Ge2SnSiO8 (space group P1) | PBEsol | Debye temperature from elastic constants 279.6 K
Ca₄Se₃S (space group Pm-3m) | PBEsol | Debye temperature from elastic constants 360.1 K
TiGe₂O₆ (space group C2) | MACE-MPA-0 (machine-learned potential) | Debye temperature from elastic constants 318.4 K
Y₂NiPtSb₂ (yttrium nickel platinum antimonide) (space group P-4m2) | SevenNet-l3i5 (machine-learned potential) | Debye temperature from elastic constants 243.6 K
intermetallic RuRh (space group P4/mmm) | PBE | Debye temperature from elastic constants 529.3 K
intermetallic Mg₂Cu₃Ag (space group R-3m) | EAM (force field) | Debye temperature from elastic constants 292.2 K
In4GaSb5 (space group Imm2) | PBEsol | Debye temperature from elastic constants 205.1 K
BaSrHf₂O₆ (barium strontium hafnium oxide) (space group Cmmm) | SevenNet-l3i5 (machine-learned potential) | Debye temperature from elastic constants 469.9 K
LiBaPdH₃ (lithium barium palladium hydride) (space group P6₃/mmc) | PBE | Debye temperature from elastic constants 254.5 K
In₄Sb₂AsP (space group P-42m) | LDA (remark: doubtful) | Debye temperature from elastic constants 217.4 K
Na₃Cl₂I (space group P-3m1) | PBE | Debye temperature from elastic constants 226.4 K
In₂GaAl₂As₅ (indium gallium aluminum arsenide) (space group R3m) | PET-MAD-S 1.6 (machine-learned potential) | Debye temperature from elastic constants 295.0 K